{"formula": "Ru2Al3", "sg": "P-3m1", "xc": "SCAN", "average volume per atom [Å³/atom]": 15.1}
{"formula": "Rb2MoCl4Br2", "sg": "I4/mmm", "xc": "DFT (r2SCAN)", "average volume per atom [Å³/atom]": 30.2}